Crystal, Functional, Remark, Result
interface between Ir (001) and La2O3 (0001) (A-type sesquioxide structure), r2SCAN+rVV10 with HSE06 band edges, -, n-SBH 2.72 eV
cubic ZnS (110) with a tetragonal MoSi2 (001) overlayer, r2SCAN+rVV10 with HSE06 band edges, this method failed a lab check: a barrier's change between two metals on one substrate, n-SBH 1.36 eV; p-SBH 2.04 eV